DFT results

Q: What does PET-OMAD-S (machine-learned potential) give for AuNb4 [Fmmm, No. 69]?
A: The enthalpy of formation is -0.06 eV atom⁻¹.

Q: What does hybrid DFT (HSE06) give for ZrZn2N2 [P-3m1, No. 164]?
A: The enthalpy of formation is -0.62 eV atom⁻¹.